DFT results

[r2SCAN+rVV10] plutonium ditelluride (PuTe2) in #129: Im ε_inter at ħω = 3 eV = 6.7, Im ε_inter at ħω = 5 eV = 11
[r²SCAN] La2Rh4Ge3Sb in P-4m2: Im ε_inter at ħω = 3 eV = 11, Im ε_inter at ħω = 5 eV = 8.6
[r²SCAN] Nb4AuSiC2 in #187: Im ε_inter at ħω = 0.5 eV = 46, Im ε_inter at ħω = 0.75 eV = 52, Im ε_inter at ħω = 1 eV = 51, Im ε_inter at ħω = 1.25 eV = 45, Im ε_inter at ħω = 1.5 eV = 29, Im ε_inter at ħω = 2 eV = 20
[r²SCAN] ordered Ga0.625Al0.375 in #12: Im ε_inter at ħω = 0.5 eV = 219, Im ε_inter at ħω = 0.75 eV = 100, Im ε_inter at ħω = 1 eV = 86, Im ε_inter at ħω = 1.25 eV = 42, Im ε_inter at ħω = 1.5 eV = 39, Im ε_inter at ħω = 2 eV = 15
[r²SCAN] Hf4NiGa in #97: Im ε_inter at ħω = 0.5 eV = 110, Im ε_inter at ħω = 0.75 eV = 73, Im ε_inter at ħω = 1 eV = 52, Im ε_inter at ħω = 1.25 eV = 35, Im ε_inter at ħω = 1.5 eV = 24, Im ε_inter at ħω = 2 eV = 13
[r²SCAN] Ca5Pt2Sn in #140: Im ε_inter at ħω = 3 eV = 6.8, Im ε_inter at ħω = 5 eV = 4.7
[r2SCAN+rVV10] Y6WTe2 in #189: Im ε_inter at ħω = 0.5 eV = 41, Im ε_inter at ħω = 0.75 eV = 45, Im ε_inter at ħω = 1 eV = 25, Im ε_inter at ħω = 1.25 eV = 23, Im ε_inter at ħω = 1.5 eV = 20, Im ε_inter at ħω = 2 eV = 18
[r²SCAN] CaYPtZn in #38: Im ε_inter at ħω = 0.5 eV = 71, Im ε_inter at ħω = 0.75 eV = 67, Im ε_inter at ħω = 1 eV = 50, Im ε_inter at ħω = 1.25 eV = 34, Im ε_inter at ħω = 1.5 eV = 19, Im ε_inter at ħω = 2 eV = 13